r2SCAN predicts that a neutral O vacancy defect (VO) in magnesium zinc oxide (MgZn4O5) (space group P3m1, No. 156) (under oxygen-rich conditions) has a defect formation energy of 4.09 eV.